First-principles data

## Se vacancy with added O near the interface of amorphous Al2O3 on monolayer WSe2, 1.6 Å into the monolayer WSe2 from interface 1
TASK results
remark: one site in one model; a metastable level in HSE06; includes a wider rearrangement of the stack; an unsure charge correction; the same calculation in HSE06 missed its lab check
trap level Et(-1/-2) measured from EV of the WSe2 monolayer: 1.08 eV

## clean InP(110), reaction Si2H6(g) → SiH3* + SiH3* (dissociative adsorption; SiH3 goes to the In atom and SiH3 to the P atom) at two top atoms that face each other across a trough (bare In and bare P), 1.47 nm² cell
HSE06-D3(BJ)//r²SCAN+rVV10 results
remark: not checked against measurements
reactant adsorption energy (negative if bound): -0.81 eV
reaction energy ΔE (separated reactants → product): -0.86 eV

## isolated Pt adatom on a 1T-PtSe2 monolayer
transition-state theory on PBEsol with r²SCAN+rVV10's prefactor results
remark: the same calculation in r2SCAN+rVV10 missed its lab check on barriers; only a scale, as the barrier is under 3 kT
site-to-site jump frequency per path along the easiest direction at 400 °C: 8.4e+10 s⁻¹

## a C dangling bond (backed by three Si, a C adatom over a second-layer C) near the interface of SiO2 on the polar faces of 4H-SiC, 0.5 Å into the amorphous SiO2 from interface 1, the Si face, (0001), of 4H-SiC against SiO2, total charge 0, reaction: C• + H2 → C-H + H
r2SCAN results
remark: one path at one site in one model; the same calculation in HSE06 missed its lab check
ΔE_rxn (separated reactants → separated products): 0.09 eV